Simulation summary

Within r2SCAN, Mg16PtAl12 (space group Cm) is found to have an elastic constant (C44) of 36.9 GPa, an elastic constant (C55) of 27.4 GPa, an elastic constant (C66) of 21.0 GPa, an elastic constant (C15) of -1.6 GPa, an elastic constant (C25) of -0.5 GPa and an elastic constant (C35) of -3.6 GPa.
Rh5Ga2P (space group Pbam) was studied in r2SCAN, where its absorption of a small sphere in water (400 to 700 nm) equals 15 μm²/μm³ and its absorption of a small sphere in water (700 to 1350 nm) equals 4.3 μm²/μm³.
Within HSE06, Mn3Fe3Te2O16 (space group P1) is found to have a sizes of the largest moments within atomic spheres (Fe) of 3.98 μB, a sizes of the largest moments within atomic spheres (Mn) of 3.30 μB and a sizes of the largest moments within atomic spheres (O) of 0.22 μB.
AgGaAl (space group P3m1) was studied in r2SCAN, where its bulk modulus equals 90 GPa.
La2Pt3Si5 (space group Ibam) was studied in r2SCAN, where its states at Fermi level with spin-orbit coupling equals 0.26 per eV per atom and its cohesive energy with spin-orbit coupling equals 5.69 eV/atom.
WTe3O12 (space group P2) was studied in r²SCAN shifted to the HSE06 gap, where its refractive index at 589 nm (nearly perpendicular to the bc plane) equals 2.01, its refractive index at 589 nm (along b) equals 2.07 and its refractive index at 589 nm (at 5° from c) equals 2.09.
CsRh5Te8 (space group C2/m) was studied in r²SCAN+rVV10, where its states at the Fermi level per eV per atom of its element (Rh 4d) equals 0.33, its states at the Fermi level per eV per atom of its element (Te 5s) equals 0.016 and its states at the Fermi level per eV per atom of its element (Te 5p) equals 0.34.
Within r2SCAN, KNa3Al4Ge4O16 (space group P2_1) is found to have a mean Bader basin volume (K) of 20.5 Å³, a mean Bader basin volume (Na) of 9.0 Å³, a mean Bader basin volume (Al) of 3.5 Å³, a mean Bader basin volume (Ge) of 7.8 Å³ and a mean Bader basin volume (O) of 18.0 Å³.